Simulation summary

| Compound | Space group | Functional | Formation energy [eV/atom] |
|---|---|---|---|
| P2Se5 | P2_1/c, No. 14 | PBE+D3 | 0.02 |